First-principles data

According to rev-vdW-DF2, rhombohedral FeBr3 (iron bromide) (R-3) has a cell length a of 6.400 Å and a unit-cell parameter c of 17.79 Å. In experiments on it, a = 6.42, c = 18.4 Å (α-TiCl3 type, X-ray diffraction).
At the GGA-PBE level, zinc-blende BP (F-43m) shows a cell length a of 4.548 Å, a ρ of 2.949 g/cm³, a mean distance to the closest neighbouring atom of 1.970 Å and a shortest interatomic distance of 1.970 Å. When it is measured, a = 4.538 Å (zincblende, 298 K) and the density is 2.9 g/cm³ (cubic, 298 K).
At the GGA-PBE level, the Al_Zn defect in rhombohedral ordered Mg0.75Zn0.25O (R-3m) (16.7% Al) shows a cell length a of 3.024 Å, a unit-cell parameter c of 59.30 Å, a mean distance between the dopant and its 6 nearest neighbours of 1.978 Å and a per-atom volume change ΔV/V_0 of 0.499 %.
According to GGA-PBE, trigonal La3YO6 (lanthanum yttrium oxide) (P3m1) has a cell length a of 3.877 Å and a unit-cell parameter c of 12.22 Å.